Q: What does DFT (r2SCAN) give for a free-standing 1.06 nm diameter [2-1-10] nanowire of Al3Cu2 (P-3m1) (wire stoichiometry Al15Cu10, 25 atoms in the 1D unit cell) (remark: this method missed its lab check on elements' work functions; magnetic here, unlike the bulk, perhaps spuriously; not relaxed again in its lowest spin state)?
A: The Φ is 4.36 eV.

Q: What does DFT (r2SCAN) give for a free-standing 1.16 nm thick (110) film of ScAl2 (Fd-3m) (9 atomic planes, top and bottom surfaces terminated by aluminum) (remark: this method missed its lab check on elements' work functions)?
A: The Φ is 4.42 eV.

Task: estimate the rev-vdW-DF2 result for an adlayer of CH3C on Al-terminated NiAl(100) (1.0 nm² cell) (remark: the surface itself rearranges).
Answer: work function for an areal density of 9.0 adsorbates per nm² 3.96 eV and Bader net charge per adsorbed species (mean) at 9.0/nm² -2.01 e

Q: What does DFT (r2SCAN) give for a free-standing 1.28 nm thick (100) film of NiSi (Pnma) (slab of 20 atomic layers cleaved to leave Si 0.87 Å above the underlying Ni plane on each face, upper face carrying an ordered array of 5.4 Cl adatoms per nm²) (remark: this method missed its lab check on elements' work functions)?
A: The WF (avg. of top and bottom faces) is 4.72 eV.

Task: estimate the DFT (r2SCAN) result for a free-standing 0.84 nm thick (100) film of AlCu3 (Pmmn) (4 atomic layers, a and b labelled so that a is the shorter) (remark: this method missed its lab check on elements' work functions).
Answer: Φ 4.86 eV

Task: estimate the rev-vdW-DF2 result for CN* on Al/Cu-terminated η2-CuAl(001) (b < c < a) (surface cell area 1.23 nm²) (remark: lies above a mixture of thinner and denser layers in rev-vdW-DF2).
Answer: work function for an areal density of 4.9 adsorbates per nm² 5.43 eV and Bader net charge per adsorbed species (mean) at 4.9/nm² -0.96 e

Task: estimate the RPBE//r2SCAN+rVV10 result for initially bare Cu(100), after adsorbing 1.0 S per nm² (1.01 nm² cell) (remark: r2SCAN+rVV10 missed its lab check on level shifts).
Answer: electron work function 4.53 eV and work-function difference, modified minus unmodified surface 0.19 eV

Task: estimate the rev-vdW-DF2 result for a methylcyclopentadienyl (MeCp) adlayer on the (100) face of rhodium (surface cell area 1.16 nm²).
Answer: work function for an areal density of 0.9 adsorbates per nm² 4.54 eV, Bader net charge per adsorbed species (mean) at 0.9/nm² -0.16 e, work function for an areal density of 1.7 adsorbates per nm² 4.02 eV, Bader net charge per adsorbed species (mean) at 1.7/nm² -0.24 e, work function for an areal density of 2.6 adsorbates per nm² 3.79 eV and Bader net charge per adsorbed species (mean) at 2.6/nm² -0.30 e